DFT results

Within HSE, NaAsSe2 in #166 is found to have a ΔHf of -0.5 eV/atom.

Within r²SCAN, ZrGa2 in #63 is found to have a density of states N(E) averaged over approximately EF ± 0.2 eV of 0.537 states/eV per atom.

AgInTe2O8 in #12 was studied in SevenNet-0 (machine-learned potential), where its Voigt–Reuss–Hill shear modulus equals 12.85 GPa, its modulus of elasticity (Hill average) equals 32.72 GPa, its Poisson's ratio (Voigt–Reuss–Hill average) equals 0.273, its polycrystalline longitudinal elastic wave velocity vl equals 2.899 km/s, its polycrystalline transverse sound velocity equals 1.619 km/s and its θD from elastic constants equals 208.3 K.

Within GGA-PBEsol, Mg3CdO4 in #12 (remark: without LO-TO splitting) is found to have a highest Γ-point phonon frequency of 549 cm^-1.

Within GW (G0W0@r²SCAN), Cs2AlH5 in #123 is found to have a calculated energy gap of 4.3 eV.

Hg2SSe in Pmc21 was studied in r²SCAN, where its volume per atom equals 28 Å³ per atom.

Within GGA-PBEsol, FeBe3 in #123 (under uniaxial strain of +0.8% in the [110] direction) (remark: not the ground state) is found to have a lattice parameter along the a axis of 3.200 angstrom, a lattice parameter c of 3.234 angstrom, a mass density of 4.156 g/cm³, a mean NN distance of 2.256 angstrom, a min. Fe–1NN distance of 2.256 angstrom and a distance from iron to the furthest atom in its first coordination sphere of 2.275 angstrom.

Within GGA-PBEsol, TaGaP in P4/nmm (on the lattice of TaSiP) (remark: without LO-TO splitting) is found to have a highest Γ-point phonon frequency of 360 cm^-1.

Mg4AuTl in #97 was studied in SCAN, where its density of states N(E) averaged over approximately EF ± 0.2 eV equals 0.309 states/eV per atom.

CaZnW2O8 in I-4 was studied in HISS, where its volume per atom equals 12 Å³ per atom.

Within MS2, MgZn2As2 in #164 is found to have a calculated minimum direct energy gap of 0.916 eV.

Within HSE12, PtMn in #221 (in the NiMn lattice) (remark: without LO-TO splitting) is found to have a highest Γ-point phonon frequency of 291 cm^-1.

Within r²SCAN, RbCeS2 in #166 is found to have a largest local magnetic moment (spin contribution) of 0.998 μB.

Cd2PbO4 in #12 was studied in r²SCAN+rVV10 (remark: doubtful), where its orientationally averaged effective hole mass (harmonic average) equals 1.546 m0.

stannite-type CuZn2GaSe4 was studied in r²SCAN, where its calculated minimum direct energy gap equals 1.040 eV.

Mn3HgTe4 in P1 (+3% uniaxial strain along [010]) was studied in HSE, where its calculated energy gap equals 1.9 eV.

TiMo3Ga2C2 in #156 was studied in SevenNet-l3i5 (machine-learned potential) (remark: without LO-TO splitting), where its highest Γ-point phonon frequency equals 617 cm^-1.

Within HSEsol, AgSeO3 in #11 is found to have a θD from elastic constants of 361.3 K.

Within r²SCAN, Ba2SrO3 in #71 is found to have a volume per atom of 20 Å³ per atom.

Within MACE-MPA-0 (machine-learned potential), Cu2CdSnSTe3 in #8 is found to have a lowest ω_opt(Γ) (< 0 if imaginary) of 45.59 cm^-1.

YAu4In in #65 was studied in GGA-PBEsol, where its incompressibility equals 121 GPa.

Hf2ZrIr6Pt3 in #12 (biaxially strained by -0.75% in the (001) plane) was studied in PET-OMat-S (machine-learned potential), where its volume per atom equals 16 Å³ per atom.

Nb4ZnSiC2 in #187 was studied in r²SCAN, where its intrinsic resistivity at 300 K equals 87 micro-ohm cm.

Within OFR2, TiRuNiAl in P4mm is found to have a ΔHf of -0.7 eV/atom.